Simulation summary

non-crystalline InGaZnO₄ formed by cooling at 3 kelvin per picosecond, O atom (of those within 4 Å) whose 1s level changes most at an O vacancy (charge 0)
functional: LAK with a full core hole on r2SCAN geometries
remark: such values missed their lab check; a learned potential made the glass; some sites include a lasting rearrangement of the glass
site-averaged O K-edge onset shift ΔE_onset (16 sites, relative to the same atom in the defect-free cell): -0.35 eV
O K-edge XANES onset shift vs. the same atom without the defect (min of 16 sites): -0.84 eV
chemical shift of the O K absorption edge onset relative to the same atom with no defect (top of the range over 16 sites): 0.15 eV
O K-edge onset shift std. dev. (1σ, 16 sites): 0.29 eV
mean change in the oxygen K-edge X-ray absorption onset energy of the same atom on introducing the defect (3 sites coordinated to 2 Ga and 2 Zn): -0.22 eV
shift of the onset of the O K-edge absorption (relative to the same atom without the defect, mean over the 5 sites where it's bonded to 1 In, 1 Ga and 1 Zn): -0.48 eV